DFT results

formula  space group  case  theory  remark  result
tetragonal ordered Ga0.2Al0.8As  No. 119  -  HSE06  -  theoretical smallest direct gap 2.126 eV
CeSI  Pbca  -  PBEsol  -  largest spin moment on one atom 0.914 μB
orthorhombic Sr4CuNi3Ge2Si2  No. 42  -  r2SCAN  -  density 4.535 g/cm³; mean distance to the nearest neighbour 2.603 Å; lattice constant a 8.167 Å; lattice constant b 8.186 Å; lattice constant c 17.34 Å; mean distance from Ni to its 4 nearest neighbours 2.327 Å
Ga7P6As  Cm  neutral P vacancy (site 6 of 6), 28-atom cell, from the pure elements  HSE06  doubtful: it includes the strain energy of another functional's geometry  formation energy 3.8 eV
rhombohedral rhodium palladium oxide RhPdO2  No. 166  (10-10) surface plane, 4.4 Å thick  r2SCAN  -  mean distance to the nearest neighbour 1.948 Å; distance between the film's outermost nuclei 4.091 Å; shortest distance between two atoms 1.853 Å
cubic Na3LiCa4Tl4Sn4  No. 215  -  HSE06  doubtful: the k-mesh, or the interpolation on it, may be too coarse  energy of mixing from NaCaTlSn and LiCaTlSn in the F-43m structure -3.634 meV/atom
ScAuSnS2Se  Cmcm  Cl substituting for Se, 1 in 6  r2SCAN  doubtful  substitution energy -0.5 eV
rhombohedral PbSnPo2  No. 166  (11-20) surface plane, 4.6 Å thick  r2SCAN  -  surface energy 0.2 J/m2